Calculated properties

Task: estimate the PBEsol result for a (11-20)-oriented trigonal GaInNAs surface in P3m1, no. 156 (5.6 Å film).
Answer: electron affinity 4.69 eV

Q: What does HSE06 give for the (010) surface of MgZnO2 in C2/m (4.5 Å film) (remark: doubtful: the step to a band edge, which was taken from another method's bands, may not hold here)?
A: The electron affinity is 3.55 eV.

Task: estimate the PBEsol result for a (111)-oriented cubic Li2S surface (16.4 Å film).
Answer: electron affinity 1.17 eV

Q: What does PBE give for a (001) slab of periclase (MgO) (8.5 Å film)?
A: The electron affinity is 1.71 eV.
Measurements on MgO (Fm-3m) find an electron affinity of 1 eV.

Task: estimate the PBE+D3(BJ) result for a sheet of SiS2 in P21/c (2 layers).
Answer: electron affinity 3.25 eV

Task: estimate the r2SCAN result for a (010)-oriented monoclinic ordered Sn0.5Si0.5O2 surface in Pc, no. 7 (16.0 Å film).
Answer: electron affinity 5.41 eV

Task: estimate the PBE result for a (100)-oriented tetragonal ordered YSc0.5In0.5N2 surface in I-4m2, no. 119 (9.6 Å film).
Answer: electron affinity 2.53 eV

Q: What does PBE+D4 give for the (010) surface of InAl2AsSb2 in Cm (4.4 Å film)?
A: The electron affinity is 3.68 eV.